DFT results

At the r²SCAN+rVV10//rev-vdW-DF2 level, the conversion of adsorbed Mo(NH3)Cl3 to adsorbed Mo(HCl)(NH2)Cl2 on Mo/N-terminated β-Mo2N(001) (remark: the same calculation in rev-vdW-DF2 missed its lab check; the surface itself rearranges; the barrier may be far too high, as the path may not begin at the reactant's lowest pose; only an estimate, as no saddle converged) shows an activation energy from the adsorbed reactant of 1.70 eV.
At the optB88-vdW//rev-vdW-DF2 level, H loss from cyclo[CCCH2CHCCHCHCH2]* to the surface, giving cyclo[CCCH2CHCCCHCH2]* + H*, on Rh(211) (remark: the same calculation in rev-vdW-DF2 missed its lab check) shows an activation energy from the adsorbed reactant of 0.31 eV.
According to rev-vdW-DF2, CH3CH(CH2)NC(CH3)NCH(CH3)CH3(a) → CH3CH(CH3)NC(CH3)N(a) + CH3CHCH2(a), NiAl(110), Al/Ni termination (remark: this method missed its lab check) has an activation energy from the adsorbed reactant of 0.75 eV.
At the r²SCAN+rVV10//rev-vdW-DF2 level, the reaction C2H5* → CH3* + CH2* on Ni-terminated δ-Ni2Si(100) (axes b < a < c) (remark: the same calculation in rev-vdW-DF2 missed its lab check) shows an activation energy from the adsorbed reactant of 1.02 eV.
According to optB88-vdW//rev-vdW-DF2, the reaction cyclo[C(CH3)CH2CH2CH2CH2]* → cyclo[C(CH3)CH2CH2CH2CH]* + H* on Ir(111) (remark: the same calculation in rev-vdW-DF2 missed its lab check) has an activation energy from the adsorbed reactant of 0.44 eV.
According to r²SCAN+rVV10//rev-vdW-DF2, fluorine abstraction from adsorbed Al(CH3CH(CH2)CH3)2F by the aluminum/rhodium-terminated (110) face of RhAl to leave Al(CH3CH(CH2)CH3)2 and F on the surface (remark: the same calculation in rev-vdW-DF2 missed its lab check) has an activation energy from the adsorbed reactant of 0.87 eV and an energy of the activated complex relative to the reactant in the gas phase of -1.53 eV.
At the RPBE//rev-vdW-DF2 level, the reaction cyclo[CH(SiCl)CHCHCHCH]* → cyclo[CH(Si)CHCHCHCH]* + Cl* on Si-terminated ZrSi2(021) (axes c < a < b) shows an activation energy from the adsorbed reactant of 0.23 eV.
According to RPBE//rev-vdW-DF2, the reaction Al(N(CH3)2)(EtCp)* → Al(EtCp)* + N(CH3)2* on Al-terminated RuAl(100) has an activation energy from the adsorbed reactant of 0.57 eV.
At the rev-vdW-DF2 level, the H-transfer step from adsorbed W(OH)F4 to the W(110) surface, W(OH)F4* → WOF4* + H* (remark: this method missed its lab check) shows an activation energy from the adsorbed reactant of 0.67 eV.
According to RPBE//rev-vdW-DF2, the reaction Ru(CH3CH)Cp(CO)2* → RuCp(CO)2* + CH3CH* on Ru(10-15) has an activation energy from the adsorbed reactant of 0.02 eV.
At the r²SCAN+rVV10//rev-vdW-DF2 level, the reaction Ta(CH3)(NH2)Cl2* → Ta(NH2)Cl2* + CH3* on N-terminated ε-TaN(10-11) (remark: the same calculation in rev-vdW-DF2 missed its lab check; the barrier may be too low, as DFT didn't follow the whole path) shows an activation energy from the adsorbed reactant of 0.64 eV.
According to optB88-vdW//rev-vdW-DF2, TiHI3(ads) → TiI3(ads) + H(ads) on Al-terminated Al3Ti(110) (remark: the same calculation in rev-vdW-DF2 missed its lab check; the saddle has no imaginary mode on a rigid slab) has an activation energy from the adsorbed reactant of 0.65 eV.
According to RPBE//rev-vdW-DF2, splitting of CCCHCHCC* into co-products CHCHCC* and C2* on the (321) face of molybdenum has an activation energy from the adsorbed reactant of 1.11 eV.
According to r²SCAN+rVV10//rev-vdW-DF2, the step c-[C(CH2CH3)(SiI3)CHCHCHCH](ad) → c-[C(CH2CH3)(SiI2)CHCHCHCH](ad) + I(ad) on the Si-terminated (011) facet of IrSi (b < a < c) (remark: the same calculation in rev-vdW-DF2 missed its lab check) has an activation energy from the adsorbed reactant of 1.26 eV and an energy of the activated complex relative to the reactant in the gas phase of -1.01 eV.
At the r²SCAN+rVV10//rev-vdW-DF2 level, the elementary step SiF3N(CH3)2* + * → N(CH3)2* + SiF3* on Si-terminated NbSi2(10-12) (remark: the same calculation in rev-vdW-DF2 missed its lab check; DFT didn't follow the whole path) shows an activation energy from the adsorbed reactant of 0.55 eV and an energy of the activated complex relative to the reactant in the gas phase of -0.07 eV.
According to rev-vdW-DF2, Ti(NH)I(a) → TiI(a) + NH(a), TiN(100), N/Ti termination (remark: this method missed its lab check) has an activation energy from the adsorbed reactant of 2.60 eV.
At the optB88-vdW//rev-vdW-DF2 level, the reaction CH2NH2* → CH2NH* + H* on Al/Ir-terminated IrAl(110) (remark: the same calculation in rev-vdW-DF2 missed its lab check) shows an activation energy from the adsorbed reactant of 1.00 eV.
According to RPBE//rev-vdW-DF2, AlHBr2(ads) → AlBr2(ads) + H(ads) on Al-terminated Al3Ta(110) (remark: the top lies below the separated reactants or products) has an activation energy from the adsorbed reactant of 0.55 eV and an energy of the activated complex relative to the reactant in the gas phase of -1.06 eV.
According to rev-vdW-DF2, the reaction Al(CH3CH(CH2)CH3)(dmap)* → Al(CH3CH(CH2)CH3)* + dmap* on Al-terminated θ-CuAl2(001) (dmap: 1-dimethylamino-2-propoxide) (remark: this method missed its lab check; DFT didn't follow the whole path) has an activation energy from the adsorbed reactant of 1.01 eV.
According to r²SCAN+rVV10//rev-vdW-DF2, N(CH3)2(ads) → CH3NCH2(ads) + H(ads) on Si-terminated RhSi(011) (MnP type, axes b < a < c) (remark: the same calculation in rev-vdW-DF2 missed its lab check) has an activation energy from the adsorbed reactant of 0.86 eV.
According to rev-vdW-DF2, splitting of Co(CO)(NO)* into co-products Co(NO)* and CO* on the (0001) face of cobalt (remark: this method missed its lab check; a ligand is bound by another atom than usual) has an activation energy from the adsorbed reactant of 0.34 eV.
According to RPBE//rev-vdW-DF2, the reaction Al(C2H5)Cl* → AlCl* + C2H5* on Al-terminated γ-TiAl(110) has an activation energy from the adsorbed reactant of 0.43 eV.
According to RPBE//rev-vdW-DF2, the bond-breaking step that turns adsorbed CH3CHCH2 into adsorbed CH2CHCH2 plus hydrogen adatom on Al/Co-terminated CoAl(110) has an activation energy from the adsorbed reactant of 0.62 eV and an energy of the activated complex relative to the reactant in the gas phase of 0.18 eV.
According to optB88-vdW//rev-vdW-DF2, CH2C(ads) → CHC(ads) + H(ads) on Si-terminated CoSi2(111) (remark: the same calculation in rev-vdW-DF2 missed its lab check) has an activation energy from the adsorbed reactant of 1.19 eV.